{"formula": "Ag2Zn2AlGaS6", "sg": "P1", "xc": "PBEsol", "remark": "doubtful", "static dielectric constant": 9.3}
{"formula": "Cs2SiH6", "sg": "#225", "xc": "PBEsol", "static dielectric constant": 6.3}
{"formula": "BeMg3S2Te2", "sg": "#160", "xc": "PBEsol", "static dielectric constant": 8.0}
{"formula": "15R-ZnS", "sg": "#160", "xc": "r2SCAN", "static dielectric constant": 8.5, "experiment": "ZnS (phase not stated): static permittivity = 8.3 (300 K)"}
{"formula": "Ba2LiO2F", "sg": "#166", "xc": "PBEsol", "static dielectric constant": 11.9}
{"formula": "Li6H2ClF3", "sg": "#8", "xc": "PBEsol", "static dielectric constant": 15.6}
{"formula": "BaSb2O6", "sg": "P-31m", "xc": "PBEsol", "static dielectric constant": 10.0}
{"formula": "BaB2O4", "sg": "R3c", "case": "-2% uniaxial strain along [0001]", "xc": "r2SCAN", "static dielectric constant": 7.5, "experiment": "unstrained BaB2O4 (β, R3c): static permittivity = 6.7 (in the basal plane, constant stress)"}
{"formula": "lanthanum scandium oxide LaScO3", "sg": "#156", "xc": "PBEsol", "static dielectric constant": 23.7, "experiment": "LaScO3 (Pnma): static permittivity = 30 (298 K)"}
{"formula": "Cs2CuAuCl6", "sg": "I4/mmm", "xc": "GAM", "remark": "doubtful", "static dielectric constant": 14.5}
{"formula": "sodium neptunium oxide Na5NpO6", "sg": "#12", "case": "under biaxial strain of +2.25% in the (100) plane", "xc": "r2SCAN", "static dielectric constant": 13.8}
{"formula": "KO3I", "sg": "#11", "xc": "PBEsol", "static dielectric constant": 7.2, "experiment": "static permittivity = 16.9 (monoclinic, at 2 MHz)"}
{"formula": "RbNCO", "sg": "#160", "case": "cell parameters taken from KNCO", "xc": "PBEsol", "static dielectric constant": 3.6}
{"formula": "GaAlPAs", "sg": "#25", "case": "under biaxial strain of +2.25% in the (100) plane", "xc": "LDA", "remark": "doubtful", "static dielectric constant": 12.9}
{"formula": "scandium indium nitride Sc3In2N5", "sg": "#71", "case": "under biaxial strain of -1.5% in the (100) plane", "xc": "PBEsol", "remark": "doubtful", "static dielectric constant": 42.0}
{"formula": "Cs4Au2PAs", "sg": "#38", "xc": "PBEsol", "remark": "doubtful", "static dielectric constant": 15.0}